| Formula | Space group | Functional | Remark | Result |
|---|---|---|---|---|
| SrNi4Sn2 | I4/mcm | DFT-r2SCAN | - | theoretical density 7.84 g/cc; energy above the lowest-energy combination of other phases 17 meV atom⁻¹; atomisation energy per atom 4.13 eV/atom; total density of states (TDOS) at EF 0.66 per eV per atom |
| CaBr2 (100) [Pnnm]/InP (111)B [F-43m] | - | r²SCAN+rVV10 with HSE06 band edges | - | valence band offset of CaBr2 with respect to InP -2.36 eV; conduction band offset of CaBr2 with respect to InP 2.15 eV |
| AlAs0.5625P0.4375/In0.6875Al0.3125P on GaAs(001) | - | HSE06 + SOC | - | conduction band offset of In0.6875Al0.3125P with respect to AlAs0.5625P0.4375 0.348 eV; valence band offset of AlAs0.5625P0.4375 with respect to In0.6875Al0.3125P -0.125 eV; calculated Eg(AlAs0.5625P0.4375) 1.91 eV; calculated Eg(In0.6875Al0.3125P) 2.14 eV |
| Ag (111) [Fm-3m] deposited on Mg2Sn (111) [Fm-3m] | - | r²SCAN+rVV10 | this method failed a lab check: work of separation | interfacial work of separation 1.33 J m⁻² |
| LaPt2 (110) [Fd-3m]/La2O3 (110) [Ia-3] contact | - | r²SCAN+rVV10 with HSE06 band edges | this method failed a lab check: a barrier's change between two metals on one substrate | n-type SBH 1.22 eV; p-type SBH 3.69 eV |
| Al (110) [Fm-3m] deposited on V3B4 (110) [Immm] | - | r²SCAN+rVV10 | - | interfacial work of separation 2.95 J m⁻²; shortest interatomic distance across the interface 2.14 Å; Φ(Al) − Φ(V3B4) -0.686 eV |
| NdGa2 (0001) [P6/mmm] deposited on NaAlF4 (010) [Cmcm] | - | r²SCAN+rVV10 | this method failed a lab check: work of separation | interfacial work of separation 0.390 J m⁻² |
| ML PtSe2/PdTe2 interface | - | r²SCAN+rVV10 | - | work of adhesion W_adh for rigid separation 0.294 J m⁻²; interface distance d 3.24 Å; WF of the contact 4.80 eV; VL shift on addition of the two-dimensional layer 0.0754 eV |
| Al (111) [Fm-3m] deposited on TiPtGe (110) [F-43m], fit 2 | - | r²SCAN+rVV10 | - | shortest interatomic distance across the interface 2.54 Å; interfacial dipole shift 0.0627 eV |
| HfS2 (0001) [P-3m1] deposited on HfO2 (111) [Fm-3m] | - | r²SCAN+rVV10 | - | interfacial work of separation 0.443 J m⁻²; shortest interatomic distance across the interface 3.27 Å; interfacial dipole shift -0.590 eV |
| Y3InO6 (yttrium indium oxide) | R-3, rhombohedral | DFT-r2SCAN | - | volume 14.5 Å^3/atom |
| Ge (100) [Fd-3m] deposited on SiB3 (010) [Imma], fit 2 | - | r²SCAN+rVV10 | - | shortest interatomic distance across the interface 2.04 Å |